crystal; symmetry; case; theory; remark; result
La3CoC4; P-1; -; PBEsol+DMFT; -; "largest local d moment surviving at long times in the paramagnet 0.045 μ_B; maximum equal-time d-shell moment 1.406 μ_B; effective mass enhancement 1.048"
hexagonal V4N2PAs; P-6m2; -; PET-OMat-S (machine-learned potential); -; "Voigt–Reuss–Hill shear modulus 82.12 GPa; Young's modulus (Voigt–Reuss–Hill average) 216.5 GPa; elastic tensor component C11 278.3 GPa; elastic tensor component C12 135.8 GPa; elastic tensor component C13 171.5 GPa; elastic tensor component C33 279.1 GPa"
rhombohedral Ba3NiO4; R-3c; N_O defect (next to 6 Ba), 1 in 16; AM05; doubtful: it includes the strain energy of another functional's geometry; energy of substitution 5.3 eV
monoclinic hafnium disilicide (HfSi2); C2/c; Ni_Hf defect, 1 in 10; PBEsol; -; energy of substitution 2.5 eV
hexagonal tantalum nitride (TaN); P63/mmc; -; HSE06; -; density of states N(E) averaged over approximately EF ± 0.4 eV 0.118 states/eV per atom
rhombohedral SrBi2O4; R-3m; 2D sheet, 2 layers; r²SCAN+D3(BJ); -; electron affinity 2.0 eV
IrCo4Cu3Al8; Pmm2; Pd substituting for Cu (next to 8 Al, 5 Cu and 1 Ir), 1 in 6; LDA; -; "density of states N(E) averaged over approximately EF ± 0.4 eV 0.408 states/eV per atom; cell spin magnetic moment 0.014 μ_B; maximum atom-resolved spin moment 0.004 μ_B"
orthorhombic In2AlSb3; Cmc21; Ge_Al defect, 1 in 4; HSE06; -; density of states N(E) averaged over approximately EF ± 0.4 eV 0.286 states/eV per atom